DFT results

formula & space group & system & experiment & method & remark & result \\
\hline
2H-AgAlO$_2$ & - & Pt$_{Ag}$, substituted fraction x = 1/8 & undoped AgAlO2 (β, cristobalite type): band gap = 2.83 eV & HSE06 & - & calculated largest gap near E$_F$ 0.891 eV; net spin magnetisation per cell 1 Bohr magnetons; max. atomic spin moment m$_s$ 0.295 Bohr magnetons \\
MnI$_2$O$_6$ & P2$_1$ & - & - & r2SCAN & not the ground state; doubtful & calculated largest gap near E$_F$ 1.911 eV; calculated HOMO-LUMO gap 1.911 eV \\
In5Al2N2P5 & Imm2 & neutral H interstitial, 28-atom cell & - & HSE06 & - & calculated largest gap near E$_F$ 0.576 eV; calculated HOMO-LUMO gap 0.000 eV \\
ordered Cd$_{0.75}$Hg$_{0.25}$S & P$\bar{4}$3m & - & - & HSE06 & - & calculated largest gap near E$_F$ 1.645 eV; calculated HOMO-LUMO gap 1.645 eV \\
massicot (PbO) & - & Si$_{Pb}$, substituted fraction x = 1/16 & undoped PbO (orthorhombic, Pbcm): band gap = 2.67 eV (300 K, indirect) & HSE06 & - & calculated largest gap near E$_F$ 1.549 eV; calculated HOMO-LUMO gap 1.320 eV \\
LiH$_3$Se$_2$O$_6$ & Pc & neutral V$_{O}$ (site 4 of 6), supercell of 48 atoms & undoped LiH3Se2O6 (Pc): optical gap = 4.9 eV (single crystal, 298 K, approximate value, optical absorption edge) & r2SCAN0 & - & calculated largest gap near E$_F$ 6.633 eV; calculated HOMO-LUMO gap 6.633 eV \\
PbHg$_3$Te$_4$ & P$\bar{4}$3m & Sb$_{Pb}$, substituted fraction x = 1/4 & - & HSE06 & doubtful & calculated largest gap near E$_F$ 0.448 eV; calculated HOMO-LUMO gap 0.000 eV \\
ordered Hg$_{0.75}$Zn$_{0.25}$S & P$\bar{4}$3m & neutral Zn$_{i}$, supercell of 32 atoms & - & r2SCAN0 & - & calculated largest gap near E$_F$ 1.696 eV; calculated HOMO-LUMO gap 1.696 eV \\
Mg3Zn4S5Se2 & R3m & - & - & HSE12 & - & calculated largest gap near E$_F$ 3.315 eV; calculated HOMO-LUMO gap 3.315 eV \\
In$_2$Al$_4$As$_3$Sb$_3$ & P3m1 & Bi$_{Sb}$ (site 3 of 3), substituted fraction x = 1/12 & - & TASK & - & calculated largest gap near E$_F$ 0.648 eV; calculated HOMO-LUMO gap 0.648 eV \\
NiAs-type MgTe & P63/mmc & - & MgTe (phase not stated): band gap = 3.6 eV & HSE06 & - & calculated largest gap near E$_F$ 1.493 eV; calculated HOMO-LUMO gap 1.493 eV \\
Ag$_4$TeO$_4$S & P2$_1$3 & - & - & HSE06 & - & calculated largest gap near E$_F$ 1.624 eV; calculated HOMO-LUMO gap 1.624 eV \\